Calculations on the gas-phase reaction P(iBu)3 → P(iBu)2 + iBu with PBE0-D3(BJ) yield a P-L bond length in the reactant (L = leaving ligand, bound through C) of 1.849 Å, a summed Wiberg-Mayer bond order to the departing ligand of 0.96, an inverse compliance constant of the breaking bond of 276 N/m, a Bader charge of the leaving ligand in the reactant of -0.50 e and a ΔE_elec for dissociation into unrelaxed fragments of 341 kJ/mol.